At the transition-state theory on r²SCAN+rVV10 level, the reaction Si2H6(g) + H* → SiH3* + SiH4(g) (exchange with a surface group; the molecule's Si atom gives one of its own H atoms to the leaving group, and takes the surface's) at a surface Si atom on Si(001)-(2×1)-H surface, one P atom located just below the surface reaction site (2.36 nm² supercell) (remark: not checked against measurements) shows a log10 of the rate of crossing the barrier in s⁻¹ (from the gas at 1 Torr, per free site, 400 °C) of -9.8, a log10 of the rate of crossing the barrier in s⁻¹ (from the gas at 1 Torr, per free site, 600 °C) of -6.9, a log10 of the rate of crossing the barrier in s⁻¹ (from the gas at 1 Torr, per free site, 800 °C) of -5.1, a log10 of the rate of crossing the barrier in s⁻¹ (from the gas at 1 Torr, per free site, 1000 °C) of -3.8, a log10 of the rate constant of crossing the barrier in s⁻¹ (from the adsorbed state, 400 °C) of -1.2 and a log10 of the rate constant of crossing the barrier in s⁻¹ (from the adsorbed state, 600 °C) of 2.0. At the GGA-PBEsol level, the band of the rock of CH3 bonded to N (the 2nd highest in wavenumber of 3 such; one mode per cell) at the reacting site after the step Ge-H* + SiMe3(NMe2) → Ge-NMe2* + SiHMe3 on H-saturated Ge(100)-2×1 (two H per dimer, one on each Ge) (1.3 nm² surface cell) (remark: the product may have lower forms) shows a harmonic wavenumber of 1097 cm-1. At the rev-vdW-DF2 level, the loss of one H atom from adsorbed CH3C to the Ni/Si-terminated NiSi(111) surface, leaving CH2C* and H* shows a C-H distance in the transition state (breaking bond) of 1.59 Å, a magnitude of the transition state's imaginary frequency (rigid slab) of 850 cm-1, a net Bader charge on the adsorbate in the transition state of -1.79 e and a zero-point correction to the forward barrier of -0.14 eV. At the r²SCAN level, an O atom (neighbours Ga at 1.87 Å (which has 4 O), Ga at 1.87 Å (4 O), In at 2.13 Å (4 O); 2.81 Å from the defect) at an O vacancy holding one H (charge +1; as H on metal; the missing O was bonded to 3 In and 1 Ga; nearest metals In at 2.2 Å, Ga at 2.3 Å, In at 2.3 Å, In at 2.7 Å and Ga at 3.6 Å) in amorphous InGaZnO4 (remark: not checked against measurements; a learned potential made the glass; without the cell's charged background, about 0.2 eV higher per unit of positive charge; with the core hole its sign may differ) shows an initial-state O 1s binding-energy shift (relative to its element's mean in the defect-free film) of 0.35 eV and an initial-state O 1s binding-energy shift (relative to the same atom without the defect) of 0.35 eV. At the HISS level, a-In-Ga-Zn-O (In:Ga:Zn = 1:2:1) containing an O_i defect (at a site where it rests at charge 0 as a peroxide ion, with O bonded to Zn at 2.08 Å, Ga at 2.17 Å, In at 2.22 Å, and O bonded to Ga at 2.12 Å, In at 2.18 Å, Fermi level at the conduction band minimum, against ½O2) (remark: a learned potential made the glass; not checked against measurements, and a related check on crystals missed; one site in one model) shows a formation energy (charge 0) of 1.06 eV and a formation energy (charge -2) of -2.25 eV. At the r²SCAN ΔSCF on r²SCAN+rVV10 geometries level, a C atom (in a molecule with no bond to the surface; bonded to 3 H and C; one of 3 alike) of intact adsorbed (3-aminopropyl)triethoxysilane on hydroxylated α-cristobalite SiO2(101) (single silanols, 4.9 OH/nm²) (surface coverage 0.61 nm⁻²) (remark: its lab check passed, but had no case like this) shows a core-level C 1s binding energy (from the vacuum level of the adsorbate-free surface, calibrated to one measured line) of 290.21 eV. At the r²SCAN level, an extra O atom in amorphous W4N (mean over cells, most stable site half filled in equilibrium with ideal triplet O2 gas) (remark: not checked against measurements; the glass itself settled at a site, which makes this unsure; a most stable site has a host atom moved to another place, and a lower one may have been missed; a learned potential made the glass) shows a log10 of the gas pressure in bar (25 °C) of -84.5, a log10 of the gas pressure in bar (100 °C) of -65.6 and a log10 of the gas pressure in bar (400 °C) of -32.1. According to r²SCAN on r²SCAN+rVV10 geometries, a T-phase (P42/nmc) Hf0.5Zr0.5O2 (101) film with 6 layers of metal ions and vacuum on both sides (indexed on a 3.6 × 3.6 × 5.2 Å cell, Hf and Zr in alternate planes, bare, doped with 2 Gd for Hf and 1 O vacancy per 45 Å² cell, dopants in the second cation layer) (remark: not checked against measurements) has a solution energy (taking up bixbyite Gd2O3 and giving off monoclinic HfO2) of -0.750 eV per Gd and a change on doping in the vacuum-level step (face near the dopants minus far face) of -1.16 eV. According to PBEsol on HSE06 geometries, the La_Hf-V_O associate in monoclinic HfO2 (space group P2_1/c) (charge 0, spin 1/2, on the O site with 3 Hf at a mean 2.08 Å, about C1 symmetry, nucleus: Hf with 6 O at 2.01 to 2.24 Å, 3.57 Å from the atom with the most spin) (remark: hardly checked against measurements for such a metal; the orbital term is left out, and may be large; the isotropic part lacks core polarization) has an isotropic ¹⁷⁷Hf hyperfine coupling a of 115 MHz and an axial ¹⁷⁷Hf hyperfine coupling b (A∥ = a + 2b) of 13.1 MHz. According to HSE, the Mn_Si defect in beta-Si3N4 (charge -2, spin 5/2, about Cs symmetry, nucleus: Si with 4 N at 1.65 to 1.76 Å, 3.04 Å from the atom with the most spin, mean of 2 alike) has a net spin on the atom (in its Voronoi cell) of 0.014 electrons, a net s spin on the atom (in its PAW sphere) of 0.002 electrons, a net p spin on the atom (in its PAW sphere) of 0.004 electrons and a net d spin on the atom (in its PAW sphere) of 0.004 electrons. According to rev-vdW-DF2//r²SCAN+rVV10, the reaction HfCl4 → HfCl3* + Cl* at a full inhibitor layer of butanethiol (bound by BuSH → C4H9S* + ½ H2; 6.1 per nm²) on bare copper(111) (surface cell area 1.48 nm²) (remark: not checked against measurements; a higher saddle may lie on the way; an inhibitor lifts off the surface, over an unknown barrier; includes a rearrangement of the surface; the inhibitors move aside, over an unknown barrier) has a transition-state energy (relative to the separated reactants) of 1.99 eV, an activation barrier (from the adsorbed state) of 2.27 eV and a shift of the transition-state energy by the inhibitor (inhibited less uninhibited surface, each at its best site) of 2.63 eV. At the PBE0-D3(BJ) on r²SCAN+rVV10 geometries level, the reaction Si-C + HBr → Si-Br + H-C of one molecule with one Si-C bond in non-crystalline SiBCN with 8 atom % H (represented by Si28B24N54C8H10) (at one 1.89 Å bond picked for a low transition state and as typical, with the attacked Si bonded to 2 N and 2 C, and the leaving C to 1 B and 3 Si at angles of 81°, 103° and 115° to the bond) (remark: the glass is a bond-switching model; this glass's gap and easiest reactions may be those of defects) shows a calculated gap of the cell at Γ (before the molecule comes) of 4.30 eV. According to r²SCAN+rVV10, the band of the rock of CH3 bonded to Si (mixed with the antisymmetric Si-C stretch of CH3 bonded to Si; the 3rd highest in wavenumber of 3 such; 2 modes per cell) at the reacting site after the step O-H* + SiMe3(NMe2) → O-SiMe3* + HNMe2 on hydroxylated MgO(111), with 13.1 bridging OH per nm² (0.9 nm² surface cell) (remark: such values missed their lab check in r2SCAN+rVV10; the product may have lower forms) has a harmonic wavenumber (intensity-weighted mean) of 651 cm-1 and a harmonic wavenumber with D in place of H of 511 cm-1. According to DD-PBE0 on r²SCAN geometries, an extra K atom in organosilicate glass (SiCOH) with two methyl groups to three Si (Fermi level at mid-gap) (remark: not checked against measurements; the glass is a bond-switching model) has a most stable charge state of 1 e. According to ωB97M-V//ωB97X-D3(BJ), gaseous Ru(acac)2(CO) (name: bis(acetylacetonato)(carbonyl)ruthenium) has a Ru 4d share of the orbital emptied by vertical ionization of 85 %, a O 2p share of the orbital emptied by vertical ionization of 11 % and a root-mean-square radius of the orbital emptied by vertical ionization of 1.2 Å. At the LAK on r²SCAN geometries level, an H atom (of a hydroxyl; nearest O at 0.967 and 2.49 Å; its O has Zn at 1.89 Å (which has 4 O), Zn at 2.13 Å (6 O)) at interstitial H (charge -1; as a hydroxyl; nearest metals Ga at 2.3 Å, Zn at 2.3 Å, Zn at 2.4 Å, Zn at 2.6 Å and Zn at 2.7 Å) in amorphous Ga-Zn oxide (Ga:Zn = 1:2) (remark: such values missed their lab check, which had only other elements; a learned potential made the glass; metals trap two of the electrons, and in HSE06 such forms are almost never as stable as charge +1; includes a lasting rearrangement of the glass) shows a quadrupole coupling C_Q of ²H of 0.294 MHz and a field-gradient asymmetry η of 0.04.